Crystal & System & Theory & Remark & Result \\
\hline
gaseous Si(OH) & name: hydroxosilicon & ωB97M-V//ωB97X-D3(BJ) & - & Si 3p share of the extra electron's orbital in the relaxed anion 89 %; O 2p share of the extra electron's orbital in the relaxed anion 8 %; root-mean-square radius of the extra electron's orbital in the relaxed anion 2.2 Å \\
gaseous SiMeF3 & name: trifluoro(methyl)silane & ωB97M-V//ωB97X-D3(BJ) & the ion is at best metastable & Si 3p share of the extra electron's orbital in the relaxed anion 39 %; Si 3s share of the extra electron's orbital in the relaxed anion 25 %; F 2p share of the extra electron's orbital in the relaxed anion 17 %; share of the extra electron's orbital in the relaxed anion that lies outside the free atoms' occupied shells 11 %; root-mean-square radius of the extra electron's orbital in the relaxed anion 1.9 Å \\
gaseous SiHF2Br & name: bromodifluorosilane & ωB97M-V//ωB97X-D3(BJ) & - & Si 3p share of the extra electron's orbital in the relaxed anion 36 %; Si 3s share of the extra electron's orbital in the relaxed anion 24 %; Br 4p share of the extra electron's orbital in the relaxed anion 22 %; F 2p share of the extra electron's orbital in the relaxed anion 10 %; share of the extra electron's orbital in the relaxed anion that lies outside the free atoms' occupied shells 5 %; root-mean-square radius of the extra electron's orbital in the relaxed anion 1.9 Å \\
gaseous Si(iPr)F2 & name: difluoro(isopropyl)silicon & ωB97M-V//ωB97X-D3(BJ) & - & Si 3p share of the extra electron's orbital in the relaxed anion 42 %; Si 3s share of the extra electron's orbital in the relaxed anion 24 %; C 2p share of the extra electron's orbital in the relaxed anion 13 %; F 2p share of the extra electron's orbital in the relaxed anion 9 %; H 1s share of the extra electron's orbital in the relaxed anion 4 %; share of the extra electron's orbital in the relaxed anion that lies outside the free atoms' occupied shells 5 % \\
gaseous SiF(OMe)2 & name: fluorodimethoxosilicon & ωB97M-V//ωB97X-D3(BJ) & - & Si 3p share of the extra electron's orbital in the relaxed anion 37 %; Si 3s share of the extra electron's orbital in the relaxed anion 34 %; O 2p share of the extra electron's orbital in the relaxed anion 13 %; F 2p share of the extra electron's orbital in the relaxed anion 6 %; C 2p share of the extra electron's orbital in the relaxed anion 4 %; root-mean-square radius of the extra electron's orbital in the relaxed anion 1.7 Å \\
gaseous SiH2(iBu) & name: dihydrido(isobutyl)silicon & ωB97M-V//ωB97X-D3(BJ) & - & Si 3p share of the extra electron's orbital in the relaxed anion 71 %; Si 3s share of the extra electron's orbital in the relaxed anion 18 %; H 1s share of the extra electron's orbital in the relaxed anion 5 %; C 2p share of the extra electron's orbital in the relaxed anion 4 %; root-mean-square radius of the extra electron's orbital in the relaxed anion 1.8 Å \\
gaseous SiH(NMe2)2 & name: bis(dimethylamido)hydridosilicon & ωB97M-V//ωB97X-D3(BJ) & - & Si 3p share of the extra electron's orbital in the relaxed anion 62 %; Si 3s share of the extra electron's orbital in the relaxed anion 22 %; H 1s share of the extra electron's orbital in the relaxed anion 5 %; root-mean-square radius of the extra electron's orbital in the relaxed anion 1.8 Å \\
gaseous SiMe(NC4H8) & name: methyl(pyrrolidino)silicon & ωB97M-V//ωB97X-D3(BJ) & more diffuse functions might bind the anion more; the ion is at best metastable & Si 3p share of the extra electron's orbital in the relaxed anion 81 %; N 2p share of the extra electron's orbital in the relaxed anion 6 %; H 1s share of the extra electron's orbital in the relaxed anion 5 %; share of the extra electron's orbital in the relaxed anion that lies outside the free atoms' occupied shells 8 %; root-mean-square radius of the extra electron's orbital in the relaxed anion 2.5 Å \\
gaseous SiCl2(NHtBu) & name: (tert-butylamido)dichlorosilicon & ωB97M-V//ωB97X-D3(BJ) & - & Si 3p share of the extra electron's orbital in the relaxed anion 32 %; Si 3s share of the extra electron's orbital in the relaxed anion 30 %; Cl 3p share of the extra electron's orbital in the relaxed anion 23 %; N 2p share of the extra electron's orbital in the relaxed anion 6 %; root-mean-square radius of the extra electron's orbital in the relaxed anion 2.0 Å \\
gaseous SiCl(NH2)2 & name: diamidochlorosilicon & ωB97M-V//ωB97X-D3(BJ) & - & Si 3p share of the extra electron's orbital in the relaxed anion 42 %; Si 3s share of the extra electron's orbital in the relaxed anion 29 %; Cl 3p share of the extra electron's orbital in the relaxed anion 12 %; H 1s share of the extra electron's orbital in the relaxed anion 6 %; N 2p share of the extra electron's orbital in the relaxed anion 5 %; root-mean-square radius of the extra electron's orbital in the relaxed anion 1.9 Å \\
gaseous SiMe2(iBu) & name: isobutyldimethylsilicon & ωB97M-V//ωB97X-D3(BJ) & - & Si 3p share of the extra electron's orbital in the relaxed anion 59 %; Si 3s share of the extra electron's orbital in the relaxed anion 19 %; H 1s share of the extra electron's orbital in the relaxed anion 10 %; C 2p share of the extra electron's orbital in the relaxed anion 6 %; root-mean-square radius of the extra electron's orbital in the relaxed anion 2.0 Å \\
gaseous SiCl(OH)2 & name: chlorodihydroxosilicon & ωB97M-V//ωB97X-D3(BJ) & - & Si 3p share of the extra electron's orbital in the relaxed anion 36 %; Si 3s share of the extra electron's orbital in the relaxed anion 35 %; Cl 3p share of the extra electron's orbital in the relaxed anion 11 %; O 2p share of the extra electron's orbital in the relaxed anion 7 %; H 1s share of the extra electron's orbital in the relaxed anion 6 %; root-mean-square radius of the extra electron's orbital in the relaxed anion 1.8 Å \\
gaseous Si(CF3)4 & name: tetrakis(trifluoromethyl)silane & ωB97M-V//ωB97X-D3(BJ) & - & Si 3p share of the extra electron's orbital in the relaxed anion 39 %; Si 3s share of the extra electron's orbital in the relaxed anion 15 %; C 2s share of the extra electron's orbital in the relaxed anion 13 %; C 2p share of the extra electron's orbital in the relaxed anion 13 %; F 2p share of the extra electron's orbital in the relaxed anion 10 %; share of the extra electron's orbital in the relaxed anion that lies outside the free atoms' occupied shells 9 % \\
gaseous Si(NEt2) & name: (diethylamido)silicon & ωB97M-V//ωB97X-D3(BJ) & a ground state's spin is unsure; more diffuse functions might bind the anion more & Si 3p share of the extra electron's orbital in the relaxed anion 81 %; N 2p share of the extra electron's orbital in the relaxed anion 11 %; share of the extra electron's orbital in the relaxed anion that lies outside the free atoms' occupied shells 6 %; root-mean-square radius of the extra electron's orbital in the relaxed anion 2.5 Å \\
gaseous SiCl2(NMe2) & name: dichloro(dimethylamido)silicon & ωB97M-V//ωB97X-D3(BJ) & - & Si 3p share of the extra electron's orbital in the relaxed anion 37 %; Si 3s share of the extra electron's orbital in the relaxed anion 30 %; Cl 3p share of the extra electron's orbital in the relaxed anion 23 %; root-mean-square radius of the extra electron's orbital in the relaxed anion 1.9 Å \\
gaseous (CH2SiCl2)2 & name: 1,1,3,3-tetrachloro-1,3-disilacyclobutane & ωB97M-V//ωB97X-D3(BJ) & - & Si 3p share of the extra electron's orbital in the relaxed anion 37 %; Cl 3p share of the extra electron's orbital in the relaxed anion 29 %; Si 3s share of the extra electron's orbital in the relaxed anion 24 %; C 2p share of the extra electron's orbital in the relaxed anion 6 %; root-mean-square radius of the extra electron's orbital in the relaxed anion 2.1 Å \\
gaseous Si(iPr)3 & name: triisopropylsilicon & ωB97M-V//ωB97X-D3(BJ) & - & Si 3p share of the extra electron's orbital in the relaxed anion 65 %; Si 3s share of the extra electron's orbital in the relaxed anion 17 %; C 2p share of the extra electron's orbital in the relaxed anion 9 %; H 1s share of the extra electron's orbital in the relaxed anion 4 %; root-mean-square radius of the extra electron's orbital in the relaxed anion 1.9 Å \\
gaseous HNSi & name: iminosilylene & ωB97M-V//ωB97X-D3(BJ) & more diffuse functions might bind the anion more; the ion is at best metastable & Si 3p share of the extra electron's orbital in the relaxed anion 80 %; N 2p share of the extra electron's orbital in the relaxed anion 9 %; share of the extra electron's orbital in the relaxed anion that lies outside the free atoms' occupied shells 9 %; root-mean-square radius of the extra electron's orbital in the relaxed anion 2.4 Å \\
gaseous Si5H12 & name: neopentasilane & ωB97M-V//ωB97X-D3(BJ) & - & Si 3p share of the extra electron's orbital in the relaxed anion 53 %; Si 3s share of the extra electron's orbital in the relaxed anion 29 %; H 1s share of the extra electron's orbital in the relaxed anion 12 %; share of the extra electron's orbital in the relaxed anion that lies outside the free atoms' occupied shells 7 %; root-mean-square radius of the extra electron's orbital in the relaxed anion 2.7 Å \\
gaseous SiF3(NH2) & name: aminotrifluorosilane & ωB97M-V//ωB97X-D3(BJ) & the ion is at best metastable & Si 3p share of the extra electron's orbital in the relaxed anion 31 %; Si 3s share of the extra electron's orbital in the relaxed anion 30 %; F 2p share of the extra electron's orbital in the relaxed anion 17 %; N 2p share of the extra electron's orbital in the relaxed anion 6 %; share of the extra electron's orbital in the relaxed anion that lies outside the free atoms' occupied shells 13 %; root-mean-square radius of the extra electron's orbital in the relaxed anion 1.9 Å \\